1. Rb3Cs2Cl5 (C2/m): r²SCAN+rVV10 mh at 16° to the (001) plane normal 2.9 mₑ, hole mass along the b-axis 15 mₑ, m* of holes at 16° from the a-axis 15 mₑ
2. YNdRb2Se4 (P2/m): r²SCAN+rVV10 a-axis hole effective mass 0.54 mₑ, hole mass along the b-axis 0.54 mₑ, hole effective mass perpendicular to the ab plane 3.2 mₑ
3. Cm(NO3)(SO4)·3H2O (P2_1/m): r²SCAN+rVV10 hole mass along the b-axis 12 mₑ
4. Pb2Cu2Br7 (C2/m): r²SCAN+rVV10 m* of holes at 12° from the a-axis 3.2 mₑ, hole mass along the b-axis 5.8 mₑ, mh at 12° to the (001) plane normal 8.1 mₑ
5. C22H15Cl2O6P (P1): r²SCAN+rVV10 hole mass 4° off [110] 3.4 mₑ, mh at 6° to the (001) plane normal 16 mₑ, hole mass 5° off [1−10] 37 mₑ
6. GdPS4 (I4_1/acd): r2SCAN in-plane (ab) hole effective mass 2.7 mₑ, mh* (∥ c) 1.5 mₑ
7. NpPb3Na2S6 (C2/m): r²SCAN+rVV10 mh at 6° to the (001) plane normal 0.84 mₑ, m* of holes at 6° from the a-axis 1.6 mₑ, hole mass along the b-axis 2.7 mₑ
8. CaB2Se6 (Cmce): r²SCAN+rVV10 a-axis hole effective mass 0.41 mₑ, mh* (∥ c) 0.48 mₑ, hole mass along the b-axis 0.98 mₑ
9. C14H14N2O4S (P-1): r²SCAN+rVV10 m* of holes at 5° from the a-axis 2.3 mₑ, effective hole mass along a direction tilted 20° from the c axis 9.8 mₑ, hole effective mass at 16° from the normal to the ac plane 17 mₑ
10. ekanite (ThCa2Si8O20): r2SCAN in-plane (ab) hole effective mass 22 mₑ, mh* (∥ c) 2.6 mₑ
11. AlSnSbO6 (P-31c): r2SCAN in-plane (ab) hole effective mass 18 mₑ, mh* (∥ c) 2.2 mₑ
12. C28H24Cu2N6O12 (P-1): r²SCAN+rVV10 hole mass 16° off [1−10] 12 mₑ, hole mass 21° off [101] 14 mₑ, hole mass 12° off [11−1] 26 mₑ